Simulation summary

Crystal	Space group	System	Functional	Result
U2Fe2Sn(100) surface	P4/mbm, #127	t_film = 7.2 Å	GGA-PBEsol	net spin moment 0.32 μB per atom
CdSn2ZnO4	Pm, #6	-	r2SCAN+D3(BJ)	cell length a 4.741 Å; cell length b 3.278 Å; unit cell dimension c 7.792 Å